DFT results

RPBE//r2SCAN+rVV10 run on clean Si(001)-(2×1) surface with rebonded SB step edges, reaction Si2H6(g) → Si2H5* + H* (dissociative adsorption) at the two atoms of the upper terrace's last dimer (bare Si and bare Si), 4.73 nm² surface cell (remark: r2SCAN+rVV10 missed its lab check on barriers; the steps were kept buckled, though a level form with spins is lower in some methods) finished: activation energy from the adsorbed state = 0.12 eV, E_TS − E(separated reactants) = 0.21 eV, activation energy of the reverse reaction = 1.80 eV, overall energy barrier (largest rise from any state to a later one) = 0.21 eV
rev-vdW-DF2//r2SCAN+rVV10 run on bare (100) face of TiN, reaction Ru(dmbd)(CO)3 → Ru(dmbd)(CO)2* + CO* (Ru(dmbd)(CO)3 = tricarbonyl(2,3-dimethylbutadiene)ruthenium) at a full inhibitor layer of butanethiol (bound by BuSH → C4H9S* + ½ H2; 5.6 per nm²), 1.78 nm² supercell (remark: not checked against measurements; from a constrained structure, not a true saddle; its electronic state is in doubt; the inhibitors move aside, over an unknown barrier; the reference layer relaxed to a lower form) finished: activation barrier from the adsorbed state = 6.47 eV
r2SCAN+rVV10 run on bare (0001) face of alpha-phase Al2O3, etch step CH3F(g) → CH3 (on 1 O) + F (on 1 Al) (CH3F breaking its C-F bond), 1.37 nm² surface cell (remark: not checked against measurements) finished: activation energy from the adsorbed state = 1.19 eV, E_TS − E_separated reactants = 0.12 eV, activation energy of the reverse reaction = 2.05 eV
RPBE//r2SCAN+rVV10 run on hydroxylated bixbyite In2O3(111), with 3.4 bridging OH per nm², reaction O-H* + Ti(OiPr)4 → O-Ti(OiPr)3* + iPrOH (first ligand exchange), 1.78 nm² cell (remark: r2SCAN+rVV10 missed its lab check on barriers) finished: activation energy from the adsorbed state = 0.30 eV, E_TS − E(separated reactants) = 1.11 eV, barrier for the back reaction of the adsorbed products = 0.82 eV, ΔE‡_overall, largest rise from any state to a subsequent one, desorption step included = 1.11 eV
rev-vdW-DF2 on r2SCAN+rVV10 geometries run on amorphous Y2Si2O7, reaction Y-O + H2O → Y-OH + H-O of one molecule with one Y-O bond, at one 2.31 Å bond picked as typical, with the attacked Y bonded to 7 O, and the leaving O to 1 Si and 2 Y at angles of 87° and 127° to the bond (remark: barely checked against measurements; a learned potential made the glass; other bonds change too; probably about 0.2 eV too low, to judge by coupled cluster on molecules; the search is unsure in glasses with a metal; the highest of 2 saddles; the H passes by way of another atom; includes the molecule's move from another atom, where it may react more easily; the attacked bond doesn't fully break) finished: E_a (from the molecule's lowest state next to the bond) = 0.66 eV
rev-vdW-DF2//r2SCAN+rVV10 run on β-Si3N4(0001) with 6.0 NH2 and 6.0 NH per nm², reaction N-MoCl4* + NH3 + NH3 → N-MoCl3(NH2)* + NH3·HCl (co-reactant's ligand exchange; following N-H* + MoCl5 → N-MoCl4* + HCl; the grafted Mo is bonded to one N of the surface; one surface proton has also moved), 1.50 nm² cell (remark: r2SCAN+rVV10 missed its lab check on barriers; the saddle may be that of another motion) finished: activation energy from the adsorbed state = 0.95 eV, E_TS − E(separated reactants) = -0.25 eV, E_b,rev from an intermediate state = 0.53 eV
RPBE//r2SCAN+rVV10 run on bare Mo(110) slab, reaction BuCN → C5H8N* + H* (by C-H scission; BuCN = pentanenitrile), 1.12 nm² supercell (remark: r2SCAN+rVV10 missed its lab check on barriers) finished: activation barrier from the adsorbed state = 1.07 eV, energy of the transition state with respect to the separated reactants = -0.93 eV
rev-vdW-DF2//r2SCAN+rVV10 run on bare W(110) slab, reaction Hf(MeCp)2Me2 → HfC13H15* + H* + H* + CH3* (in which further bonds part too; Hf(MeCp)2Me2 = dimethylbis(methylcyclopentadienyl)hafnium), 1.13 nm² supercell (remark: r2SCAN+rVV10 missed its lab check on barriers; a higher saddle may lie on the way; crowded by its periodic images; other bonds change too; the adsorbed molecule has a nearly broken bond) finished: activation barrier from the adsorbed state = 0.19 eV
rev-vdW-DF2//r2SCAN+rVV10 run on H/Si(001)-(2×1), H-covered everywhere but the reaction site, reaction SiH2Cl2(g) → SiH2Cl* + Cl* (dissociative adsorption) at neighbouring atoms of two dimers in one row (bare Ge and bare Ge), 2.36 nm² surface cell (remark: r2SCAN+rVV10 missed its lab check on barriers; a barrierless path may exist) finished: activation energy from the adsorbed state = 0.28 eV, E_TS − E(separated reactants) = -0.31 eV, activation energy of the reverse reaction = 1.40 eV, overall energy barrier (largest rise from any state to a later one) = 0.28 eV
r2SCAN+rVV10 run on amorphous TiO2 with 4.1×10¹⁴ OH/cm², reaction O-H* + MoO2Br2 → O-MoO2Br* + HBr, 1.46 nm² supercell (remark: this method missed its lab check on barriers; a higher saddle may lie on the way; a lower path may exist; one patch of a glass that a learned potential made) finished: activation barrier from the adsorbed state = 0.58 eV, energy of the transition state with respect to the separated reactants = -0.82 eV
optB88-vdW//r2SCAN+rVV10 run on amorphous HfO2 surface with 6.7 OH groups per nm² following the reaction MoCl5 → MoCl4* + Cl*, reaction MoCl4* + H2 → MoHCl3* + HCl, 1.19 nm² supercell (remark: not checked against measurements; one patch of a glass that a learned potential made) finished: activation barrier from the adsorbed state = 1.15 eV, energy of the transition state with respect to the separated reactants = 1.10 eV, final-state energy with products adsorbed, relative to reactants at infinite separation = 0.92 eV, overall reaction energy, separated reactants to separated products = 1.42 eV, energy of the separated products relative to the separated reactants, with surface annealing = 1.22 eV, ΔE_des (gaseous product) = 0.50 eV
r2SCAN+rVV10 run on clean (110) surface of GaAs, reaction Sn (adatom) + Ga (top layer) → Sn (top layer) + Ga (adatom) (an adatom's exchange into the top layer), 1.35 nm² surface cell (remark: not checked against measurements) finished: forward activation energy = 1.23 eV, activation energy of the reverse reaction = 1.19 eV